Calculated properties

hcp Co (P6_3/mmc) by rev-vdW-DF2 -> d_min(Co-Co) 2.460 Å
Σ9 (221) twin boundary in B20 CoSi by DFT-r2SCAN (remark: r2SCAN probably overstates its magnetism) -> smallest Co-Co interatomic spacing 2.53 Å, closest Co-Si distance 2.12 Å, smallest Si-Si interatomic spacing 2.57 Å